Computed values

MgBi2O6 in P42/mnm, S substituting for O (site 1 of 2), 1 in 24 by r2SCAN -> unit cell dimension a 4.908 angstrom, lattice parameter c 9.823 angstrom, doped-site bond distance d_avg, averaged over the 3 nearest neighbours 2.431 angstrom, per-atom volume change ΔV/V0 3.361 %
PuCu2Si2 in I4/mmm, no. 139, (100) face, 5.9 Å film by LDA (remark: not the ground state; doubtful: it includes the strain energy of another functional's geometry) -> surface energy σ 1.98 J m-2
ScZrGa4 in Imm2 by PET-OMAD-S (machine-learned potential) -> V/N 17.2 Å3/atom
Y4ZnGa3 in Imm2, (010) surface, 8.6 Å film by r2SCAN -> ⟨dNN⟩ 2.772 angstrom, vertical distance between the film's topmost and bottommost nuclei 6.359 angstrom, shortest interatomic distance 2.569 angstrom
AlPSiS in P3m1, no. 156 by LDA -> orientationally averaged effective hole mass (harmonic average) 0.452 mₑ
4H-ZnS, hafnium substitutional on zinc (site 2 of 2), 1 in 16 by r2SCAN (remark: doubtful: the moment doesn't fit the electron count, so bands are partly filled on this k-mesh) -> cell spin magnetic moment 1.889 μB, maximum local spin moment 0.801 μB
CsClF6 in R-3m, no. 166, (11-20) face, 14.3 Å film by SG4 (remark: doubtful: it includes the strain energy of another functional's geometry) -> surface energy σ 0.04 J m-2
LaAs5 in P21/m, neutral La vacancy, 36-atom cell, As-rich by r²SCAN+D3(BJ)-ATM -> formation enthalpy 1.60 eV
SrRu2IrGa4 in R-3m by r²SCAN+rVV10+SOC -> electronic DOS in a window of about ±0.4 eV centered on the Fermi energy 0.491 states/eV per atom
BaYBi in I4/mmm, no. 139 by HSE06 -> electronic DOS in a window of about ±0.2 eV centered on the Fermi energy 1.006 states/eV per atom
Ca3Pt4Ga4 in I-42m, no. 121, aluminum substitutional on gallium, 1 in 12 by r2SCAN -> unit cell dimension a 7.700 angstrom, lattice parameter c 7.697 angstrom, doped-site bond distance d_avg, averaged over the 4 nearest neighbours 2.460 angstrom, per-atom volume change ΔV/V0 -0.034 %
AgF in P6_3/mmc, no. 194, (10-10) face, 5.3 Å film by r²SCAN+SOC (remark: doubtful: this method may have relaxed the cell to another structure than the given one) -> computed Eg^dir 0.397 eV; vs experimental value: bulk AgF (Fm-3m): smallest direct gap 4.63 eV (single crystal, direct transition at zone centre)